With DFT-r2SCAN, we obtain for BaCu₂Ge₂Y [P-3m1] a calculated band gap Eg of 0.00 eV. Calculations on Co₆ScSn₆ [P6/mmm] with DFT-r2SCAN yield a calculated band gap Eg of 0.00 eV.